Formula; System; Method; Remark; Result
a-InGaZnO₄ (cooling rate 270 K/ps); "O vacancy (charge +1; the missing O was bonded to 1 In and 3 Zn; nearest metals In at 1.8 Å, Zn at 2.2 Å, Zn at 2.4 Å, Zn at 2.5 Å and Ga at 3.5 Å)"; r2SCAN; "not checked against measurements; a learned potential made the glass; it may ionize in a larger cell; this form is never the stable one in HSE06"; "standard deviation of the whole ESR pattern from In, Ga and H hyperfine splittings 342.3 mT; standard deviation of the whole ESR pattern from In, Ga and H hyperfine splittings (without the nucleus that adds most) 16.2 mT; participation ratio of the spin (as a share of a cell of about 170 atoms) 0.048"
otherwise H-covered 4H-SiC(0001); "reaction C2H5* → H* + C2H4(g) (β-hydride elimination; the group's β H atom goes to the Si atom that bore the alkyl) at two neighbouring top atoms (Si-C2H5 and Si-H), 0.98 nm² cell"; r2SCAN+rVV10; -; "Bader charge of the reacting Si atom at the transition state 2.78 e; Bader charge of the reacting H atom at the transition state -0.59 e"
gas-phase ion-pair formation e⁻ + WO2H(OiPr) → WO2(OiPr)⁺ + H⁻ + e⁻; -; PBE0-D3(BJ)//ωB97X-D3(BJ); not checked against measurements; thermochemical threshold energy at 0 K 11.28 eV
Ge(SH)⁻ formation through loss of neutral SH in DEA to gaseous Ge(SH)₂; -; ωB97M-V//ωB97X-D3(BJ); not checked against measurements; thermochemical threshold energy at 0 K 2.32 eV
dissociation of adsorbed SiC into C* and Si* on Mo(321); -; rev-vdW-DF2; not checked against measurements; reaction energy (each species adsorbed separately) 0.04 eV
hydroxylated monoclinic HfO2(-111), with 2.3 terminal OH and 2.3 bridging OH per nm²; "Cl atom (bonded to Si, and to Hf of the surface; Cl-Si 2.14 Å, Cl-surface Hf 2.99 Å) of intact adsorbed Si(nPr)Cl3, coverage 0.76 per nm²"; HSE06 ΔSCF on r2SCAN+rVV10 geometries; "not checked against measurements; at best metastable, as a reacted form is lower"; core-level Cl 2p3/2 binding-energy shift (relative to Cl bonded to Si in gaseous Si(nPr)Cl3) -1.22 eV
polar orthorhombic (Pca21) ZrO2 with N on 3.12% of the anion sites and compensating vacancies on 1.56% of the O sites; stress-free, Zr32O61N2 cell; r2SCAN+rVV10; -; "mean Born effective charge of Zr 5.33 e; mean Born effective charge of O -2.69 e; mean Born effective charge of N -3.19 e"
a free-standing (112) film of 8 cation layers cut from tetragonal (P42/nmc) ZrO2; indexed on a 3.6 × 3.6 × 5.2 Å cell, 2×1 cell, bare; one-shot HSE06 on r2SCAN+rVV10 orbitals and geometries; not checked against measurements; energy of the crystal that it was cut from relative to the bulk monoclinic (P21/c) phase 96.6 meV per cation
Si dangling bond (backed by two Si and one O) with added H near the interface of La-doped HfO2/SiO2 on Si(001); 0.4 Å deep in Si, interface 4, bottom Si(001)/SiO₂ interface; HSE06; one site in one model; net spin moment (charge state 0) 0.00 μB
GaN; Cu at an interstitial site (Cuᵢ), net charge +1 e; r2SCAN; -; "Bader charge of N (mean over 3 atoms 2.0 Å from the defect's centre) -1.58 e; Bader charge of Ga (mean over 6 atoms 2.4 Å from the defect's centre) 1.58 e; Bader charge of N (mean over 3 atoms 2.7 Å from the defect's centre) -1.59 e; Bader charge of N (mean over 3 atoms 3.7 Å from the defect's centre) -1.61 e"
a-In–Ga–Zn–O with cation ratio In:Ga:Zn = 1:4:1; "O vacancy (charge +1; the missing O was bonded to 3 Ga; nearest metals Ga at 1.7 Å, Ga at 1.9 Å, Ga at 2.6 Å, Zn at 3.4 Å and Ga at 3.4 Å)"; HSE06 on r2SCAN geometries; "not checked against measurements; a learned potential made the glass; this form is never the stable one in HSE06"; "standard deviation of the whole ESR pattern from In, Ga and H hyperfine splittings 59.8 mT; standard deviation of the whole ESR pattern from In, Ga and H hyperfine splittings (without the nucleus that adds most) 23.1 mT; participation ratio of the spin (as a share of a cell of about 170 atoms) 0.037"
amorphous Si3N4 with 4.3 NH2 and 4.3 NH per nm²; trimethylamine adsorbed, 1.16 nm² cell; transition-state theory on HSE06-D3(BJ)//r2SCAN+rVV10; "not checked against measurements; one patch of a glass that a learned potential made; the slab has a lower form"; "Arrhenius activation energy of molecular desorption (250 °C) 0.50 eV; log10 of the rate constant of molecular desorption in s⁻¹ (150 °C) 9.8; log10 of the rate constant of molecular desorption in s⁻¹ (250 °C) 10.9; log10 of the rate constant of molecular desorption in s⁻¹ (350 °C) 11.7; log10 of the rate constant of molecular desorption in s⁻¹ (450 °C) 12.2"